Calculated properties

## trigonal Sn6Cu2Pd3Co in P-3m1
r2SCAN meta-GGA results
remark: doubtful: the average over energy may be far from the value at the Fermi level itself, and can even change the other way
density of states within about 0.4 eV of the Fermi level: 0.482 states/eV per atom

## monoclinic HgPtO2 in P2_1/c, +1% uniaxial strain along [010]
SevenNet-0 (machine-learned potential) results
remark: doubtful: it relaxed to a cell whose proportions differ from the given one's by over 8%
volume: 15.6 Å³/atom

## W3Mo5N8 in P-6m2
PET-OMAD-S (machine-learned potential) results
elastic constant C44: 211.1 GPa
Poisson's ratio (Hill average): 0.280
longitudinal speed of sound in a polycrystal: 7.055 km/s
transverse speed of sound in a polycrystal: 3.899 km/s
elastic Debye temperature: 602.4 K

## rhombohedral VNbCSi in R3m
AM05 results
density of states within about 0.2 eV of the Fermi level: 0.932 states/eV per atom
mean Fermi velocity: 3.391 10⁵ m/s

## cubic Ni2ReSi in Fm-3m, on the lattice of MnNi2Si
DFT (PBEsol) results
mean distance to the nearest neighbour: 2.438 Å
mean distance from the Re site to its 8 nearest neighbours: 2.438 Å

## orthorhombic MnY2BaO5 in Immm, +1.6% uniaxial strain along [100]
DFT (PBE) results
net magnetic moment: 0.46 μB/atom

## monoclinic Zr5C2N3 in C2/m
r2SCAN meta-GGA results
shortest distance from Zr to its first shell of neighbours: 2.288 Å
longest distance from Zr to its first shell of neighbours: 2.354 Å

## tetragonal GeP2Te4 in I-4m2, at 4 GPa
DFT (PBE) results
volume: 25.4 Å³/atom

## PbMo6S8 Chevrel phase
DFT-LDA results
formation energy: -0.93 eV/atom

## double perovskite NbScBa2O6 in Fm-3m
RPBE results
volume: 14.6 Å³/atom

## Tl2MgZnH6 in Fm-3m, +2.4% biaxial strain in the (110) plane
DFT-LDA results
theoretical band gap: 0.50 eV

## GaAl2BN4 in P3m1
PET-OMAD-S (machine-learned potential) results
formation energy: -0.98 eV/atom